Calculations on Al on In's site near the interface of amorphous Al2O3 on bixbyite In2O3(001) (1.1 Å into the bixbyite In2O3 from interface 1) with HISS (remark: one site in one model; shallow levels aren't counted) yield a lowest-energy charge state when the Fermi level lies at the valence band edge of bixbyite In2O3 of 2 e and a stable charge state with the Fermi level at the conduction band minimum of bixbyite In2O3 of 0.00 e.